Simulation summary

At the B2GP-PLYP-D3(BJ)//ωB97X-D3(BJ) level, e + HfF4(PH3) → F + HfF3(PH3)+ + 2e (dissociative ionization, gas phase) (remark: not checked against measurements) shows a thermodynamic threshold energy at 0 K of 13.00 eV.
At the BEEF-vdW on rescaled rev-vdW-DF2 geometries level, substitutional Br at a lattice site 2.2 Å below the stepped Ir(211) surface (remark: the same calculation in rev-vdW-DF2 missed its lab check on pure metals) shows a substitutional formation energy E_f (μ_Br from gaseous HBr minus 1/2 H2, μ_Ir from bulk solid Ir) of 4.42 eV and an energy of segregation from the corresponding site 4.6 Å deep to this site (negative if favorable) of -0.56 eV.
According to transition-state theory on r²SCAN+rVV10, the reaction N-H* + AlMe2(OiPr) → N-AlMe2* + iPrOH (AlMe2(OiPr) = isopropoxodimethylaluminium) on amorphous Si3N4 with surface densities of 4.3 NH2 and 4.3 NH per nm² (1.16 nm² cell, gas at 10 Pa) (remark: this method missed its lab check on sticking probabilities; a lower path may exist; its edge-sharing tetrahedra may be unusually reactive; one patch of a glass that a learned potential made; the slab has a lower form) has a log10(r_net / s⁻¹) per site at 150 °C, competing reactions neglected of 3.4, a log10(r_net / s⁻¹) per site at 250 °C, competing reactions neglected of 4.3, a log10(r_net / s⁻¹) per site at 350 °C, competing reactions neglected of 4.3 and a log10(r_net / s⁻¹) per site at 450 °C, competing reactions neglected of 4.2.
According to LC-ωPBE-D3(BJ)/SMD//B3LYP-D4, the aqueous cleavage of the Si-N bond of SiF3-NHSi(OH)3 (a cluster model of silicon nitride) by HF with H3O⁺ (3 further explicit waters, etchant at 1 mol/L, its parts already together, associative path) (remark: this method missed its lab check; ωB97M-V's Si-N barriers are far below those from measured etch rates) has an activation free energy at 25 °C (largest rise from the reactants or any earlier minimum) of 42.5 kJ mol⁻¹ and a decadic logarithm of the Eyring–Polanyi rate per bond in s⁻¹ at 25 °C with the pre-formed etchant complex at 1 mol dm⁻³ of 5.3.
According to r²SCAN+rVV10//rev-vdW-DF2, the Al(CH3)F2* fragmentation step giving AlF2* + CH3* on a NiAl(110) slab with an Al/Ni mixed termination (remark: this method puts whole depositions too far uphill) has a reaction energy for separately adsorbed reactants and products of 0.54 eV.
At the scalar-relativistic r²SCAN level, the isolated neutral Y–Ag diatomic system (lowest electronic state found, spin-unrestricted) shows a ⟨S**2⟩ at r = 0.7 Å of 2.11, a ⟨S**2⟩ at r = 0.8 Å of 2.03, a ⟨S**2⟩ at r = 0.9 Å of 2.03, a ⟨S**2⟩ at r = 1 Å of 2.02, a ⟨S**2⟩ at r = 1.1 Å of 2.02 and a ⟨S**2⟩ at r = 1.2 Å of 2.02.
At the harmonic transition-state theory on RPBE//rev-vdW-DF2 level, the breakdown of surface-bound Al(CH3)3 to adsorbed Al(CH3)2 and CH3 fragments on Al-terminated θ-CuAl2(001) precovered with 21.9 × 10¹⁴ Cu atoms/cm² (1.46 nm² cell) (remark: the surface itself rearranges; the layer rearranges into a lower form than its reference; an adsorbed state may be short-lived; the layer has a lower arrangement that the search missed; the barrier may be too high, as the path starts above the reactants' lowest state; counts from the reactant's rearranged layer; the top may be too high, as its layer is in a higher form than the reactant's; the layer is metastable) shows a log10 of the rate constant of the forward reaction in s⁻¹ at 200 °C of 4.5, a log10 of the rate constant of the forward reaction in s⁻¹ at 300 °C of 5.9 and a log10 of the rate constant of the forward reaction in s⁻¹ at 400 °C of 7.0.
According to scalar-relativistic PBE0, the isolated neutral Sc–Sn diatomic system (lowest electronic state found, head-on collision, by centre-of-mass energy) (remark: not checked against measurements) has an apsis of the collision at 1000 eV of 0.605 Å and an apsis of the collision at 3000 eV of 0.4153 Å.
According to transition-state theory on r²SCAN+rVV10, (dimethylamino)trimethylsilane adsorbed on clean Mo(110) (1.12 nm² cell) has an activation energy of non-dissociative desorption at 250 °C (Arrhenius) of 1.30 eV, a log₁₀ of the Arrhenius prefactor for desorption of the intact molecule, in s⁻¹, at 250 °C of 18.6, a log10(k_des/s⁻¹) for molecular desorption at 150 °C of 3.2, a log10(k_des/s⁻¹) for molecular desorption at 250 °C of 6.1, a log10(k_des/s⁻¹) for molecular desorption at 350 °C of 8.1 and a log10(k_des/s⁻¹) for molecular desorption at 450 °C of 9.5.
According to ωB97X-D3(BJ), gaseous SnCl(OH) (name: chloro(hydroxo)tin) has a r(Sn-Cl) of 2.373 Å, a r(Sn-O) of 1.962 Å and an angle subtended at Sn by Cl and O of 96 °.
According to HSE06-D3(BJ)//r²SCAN+rVV10, the reaction Al* + 3 F* + 2 HCOOH(g) → Al vacancy + AlF(HCOO)2(g) + 2 HF(g) at a top Al atom (originally bonded to 3 F and 3 O) on (0001) surface of fluorinated α-Al2O3, 10.2 F atoms/nm² (in a rebuilt form of the surface, 1.37 nm² cell) (remark: r2SCAN+rVV10 missed its lab check on which materials etch; the starting site has a lower form; the surface has many rebuilt forms, and lower ones may exist) has an overall reaction energy per removed atom of 4.32 eV.
According to r²SCAN-D4//ωB97X-D3(BJ), the electron-impact fragmentation of OsO2Cl2 gas into the cation OsOCl2⁺ and the atomic anion O⁻ (remark: not checked against measurements) has a thermodynamic threshold energy at 0 K of 12.48 eV.
According to DD-RSH-CAM, Sc_C in 3C-carborundum [F-43m] (remark: less sure for a partly filled d or f shell; a charge may not be stable; this method missed its lab check) has a (+4/+3) thermodynamic transition level above the valence band edge of 0.26 eV and a (+4/+3) thermodynamic transition level below the conduction band edge of 2.19 eV.
According to r²SCAN+rVV10, Gd-substituted AlN in the layered hexagonal phase, kept flat, with Gd at 4.17% cation-site occupancy (stress-free, one quasi-random Al46Gd2N48 cell) has an effective coordination of Al atoms of 4.6, an average bond length of Al of 1.950 Å, an effective coordination of Gd atoms of 4.9, an average bond length of Gd of 2.210 Å, an effective coordination of N atoms of 4.5 and an average bond length of N of 1.954 Å.
At the transition-state theory on HSE06-D3(BJ)//r²SCAN+rVV10 level, the reaction Si-H* + Ru(EtCp)(dmpd) → Si-Ru(dmpd)* + EtCpH (with further changes of bonds; Ru(EtCp)(dmpd) = (2,4-dimethylpentadienyl)(ethylcyclopentadienyl)ruthenium) on H-capped silicon (100)-(2×1) surface, one H on each atom of the dimers (1.18 nm² cell, gas at 10 Pa) (remark: r2SCAN+rVV10 missed its lab check on sticking probabilities; a lower path may exist; crowded by its periodic images; the saddle covers only part of the step; with estimated vibrations) shows a log10 of the rate constant from the adsorbed state in s⁻¹ at 250 °C of -3.2.
According to ωB97M-V//ωB97X-D3(BJ), gaseous ZrF3(OH) (name: trifluoro(hydroxo)zirconium) (remark: not checked against measurements) has an IP_vert of 12.89 eV, a first adiabatic ionization energy of 11.79 eV, an EA (adiabatic) of 0.19 eV and a vertical detachment energy of the anion of 1.41 eV.
At the RPBE//r²SCAN+rVV10 level, the removal of one surface atom as PtCl3(g) on clean Pt(110) surface after uptake of 13.8 Cl atoms/nm² (0.87 nm² cell) (remark: not checked against measurements; a rebuilt layer, which a real surface needn't reach; an upper bound) shows a minimum removal energy over the sites sampled, any ligands coming from the surface of 1.26 eV.
According to binary-encounter-Bethe (BEB) theory on Hartree-Fock orbitals with an ωB97M-V threshold, gaseous AlMe2(OCH2CF3) (name: dimethyl(2,2,2-trifluoroethoxo)aluminium) (remark: not checked against measurements) has a total electron-impact ionization cross section Q_ion(12 eV) of 0.270 Å², a total electron-impact ionization cross section Q_ion(15 eV) of 1.09 Å², a total electron-impact ionization cross section Q_ion(20 eV) of 3.89 Å², a total electron-impact ionization cross section Q_ion(30 eV) of 8.98 Å², a total electron-impact ionization cross section Q_ion(50 eV) of 13.9 Å² and a total electron-impact ionization cross section Q_ion(70 eV) of 15.5 Å².
According to r²SCAN, a-SiOC with 9% C and no H, with a single Ru interstitial (charge +1, Fermi level at mid-gap, mean over cells' lowest sites) (remark: not checked against measurements; the glass is a bond-switching model) has an E_sol vs. bulk Ru of 4.27 eV and an insertion energy relative to an isolated Ru atom of -2.00 eV.
At the ωB97M-V//r²SCAN+rVV10 level, the reaction SiH2Cl2(g) + H* → SiH2Cl* + HCl(g) (exchange with a surface group; the two bonds swap partners) at a surface Ge atom on hydrogen-terminated Ge(111) surface (1.25 nm² cell) (remark: not checked against measurements) shows an adsorption energy before reaction (negative if bound) of -0.28 eV, a reaction energy from separated reactants to separated products of 0.50 eV, an energy of reaction from isolated reactants to adsorbed products, before any product desorbs of 0.28 eV and an energy of desorption of the gaseous product of 0.21 eV.
According to PBE0-D3(BJ), the gas-phase reaction Ni(dmap)2 + H2O → Ni(OH)(dmap) + Hdmap (dmap: 1-dimethylamino-2-propoxo) (remark: a ground state's spin is unsure) has an absolute wavenumber of the transition state's imaginary normal mode of 424 cm^-1, an O···H separation in the TS structure for the bond undergoing scission of 1.295 Å, a Ni···O separation in the TS structure for the bond undergoing scission of 2.151 Å, an interatomic distance between oxygen and hydrogen in the transition state, for the bond that forms of 1.128 Å and an interatomic distance between nickel and oxygen in the transition state, for the bond that forms of 2.111 Å.
According to HSE06, interstitial O in bixbyite In2O3 [Ia-3] (charge -1, spin 1/2, about C1 symmetry, nucleus: In with 7 O at 2.18 to 2.43 Å, 2.43 Å from the atom with the most spin) (remark: this charge is never the stable one; the isotropic part lacks core polarization) has a ¹¹⁵In HFC tensor principal value closest to zero of -47.0 MHz, a ¹¹⁵In A-tensor principal component (middle in magnitude) of -47.3 MHz and a largest-magnitude principal value of the ¹¹⁵In hyperfine tensor of -50.2 MHz.
According to B2GP-PLYP-D3(BJ)//ωB97X-D3(BJ), the electron-impact fragmentation of AsOBr2 gas into the cation AsBr2⁺ and the atomic anion O⁻ (remark: not checked against measurements) has a thermodynamic threshold energy at 0 K of 10.19 eV.
According to rev-vdW-DF2, Pt(MeCp)(CH2)(CH3)2 adsorbed on Si-terminated PtSi(011) (axes b < a < c) has a sum of net atomic Bader charges over the adsorbate of -1.80 e, an adsorbate-induced work function change, one adsorbate per 1.58 nm² of -0.64 eV and a highest unscaled harmonic adsorbate frequency ω_max of 3085 cm^-1.
At the scalar-relativistic CCSD(T) level, the isolated neutral Sc–Se diatomic system (lowest electronic state found, spin-unrestricted) (remark: unlike r2SCAN's) shows a number of spin-up minus spin-down electrons with the atoms 1.3 Å apart of 1 and a number of spin-up minus spin-down electrons with the atoms 1.4 Å apart of 1.
At the transition-state theory on rev-vdW-DF2//r²SCAN+rVV10 level, MoCl5 adsorbed on a full inhibitor layer of (dimethylamino)trimethylsilane (bound by SiMe3(NMe2) + H* → SiC3H9* + C2H7N; 2.8 per nm²) on amorphous SiO2 with 4.1 OH/nm² (1.45 nm² cell, gas at 10 Pa) (remark: not checked against measurements; one patch of a glass that a learned potential made; the slab has a lower form; with estimated vibrations) shows a log10 θ_mol,eq (fractional, non-reactive) at 400 °C of -9.7.
According to r²SCAN ΔSCF on r²SCAN+rVV10 geometries, a surface Ti atom (bonded to 2 F and 4 O; 1.7 Å below the surface's top heavy atom; one of 6 alike) of fluorinated anatase TiO2(101), with 5.2 terminal F and 5.2 bridging F per nm² (remark: its lab check passed, but had no case like this; its calibration, in a metal, may not carry over; less sure, as electrons probably drifted into a level that the hole pulls down; functionals disagree widely; less sure for a transition metal in a compound) has a Ti 2p3/2 BE (vs. E_vac, one-point calibration to experiment) of 465.72 eV.
According to transition-state theory on optB88-vdW//r²SCAN+rVV10, the reaction Hf(OtBu)4 → C16H35HfO4* + H* (by C-H scission; Hf(OtBu)4 = tetrakis(tert-butoxo)hafnium) at a full inhibitor layer of ethanol (bound by EtOH → C2H5O* + ½ H2; 5.7 per nm²) on bare Ru(0001) (1.57 nm² cell, gas at 10 Pa) (remark: not checked against measurements; assumes that the H is carried off; the inhibitors move aside, over an unknown barrier; with estimated vibrations) has a log10(r_net / s⁻¹) per site at 150 °C, competing reactions neglected of -14.9, a log10(r_net / s⁻¹) per site at 250 °C, competing reactions neglected of -13.2 and a log10(r_net / s⁻¹) per site at 350 °C, competing reactions neglected of -12.0.
According to r²SCAN+rVV10, the reaction [C5H14NSi]* + Hf(NMe2)4 → NMe2* + [C5H14NSi]Hf(NMe2)3* (Hf(NMe2)4 = tetrakis(dimethylamido)hafnium) at a full inhibitor layer of (dimethylamino)trimethylsilane (bound by SiMe3(NMe2) → SiC5H14N* + ½ H2; 2.0 per nm²) on clean Co(0001) (1.47 nm² cell) (remark: not checked against measurements; a structure isn't fully relaxed; from a constrained structure, not a true saddle) has a transition-state level, with the zero of energy at the separated reactants of 1.44 eV and an E_a from the adsorbed state of 2.31 eV.
According to LDA on r²SCAN+rVV10 geometries, a wurtzite-structured GaN(0001) thin film with zirconium-terminated ZrB2(0001) top and bottom electrodes shorted together (8 cation planes thick, AlB2-type ZrB2 strained to fit the film, abrupt single-domain model) (remark: not checked against measurements; carriers spilled into the film in r2SCAN+rVV10, so barriers and fields reflect a pinned band edge, not the interface) has an out-of-plane electric field in the film (negative when opposite to the polarization) of 7.7 MV/cm.
According to PBE0-D3(BJ), the gas-phase reaction W(NtBu)2(OH)2 → W(NtBu)2(OH) + OH has a W-O bond length to the leaving ligand in the reactant of 1.907 Å, a total Mayer-Wiberg bond order to the leaving ligand of 0.84, a relaxed force constant (1/compliance constant) of the scissile bond of 391 N/m, a Bader charge of the leaving ligand in the reactant of -0.59 e and an unrelaxed electronic dissociation energy of 494 kJ mol⁻¹.
According to LAK + Landauer transport, tungsten at the Σ3 (111) coherent twin boundary with a [1-10] tilt axis in fcc copper (substituting for Cu, 3.01 solute atoms per nm²) (remark: the same calculation in r2SCAN missed its lab check on pure metals' clean boundaries; the solute hardly binds there; the solute's site lies off the boundary plane; may not be converged) has a Δγ_GB (specific resistance change from the clean GB) of 0.969 fΩ m², a RA of 0.994 fΩ m², a ⟨R⟩, average electron reflection probability of 52.6 % and a conductance per area from the Landauer formula of 0.5289 ×10¹⁵ S/m².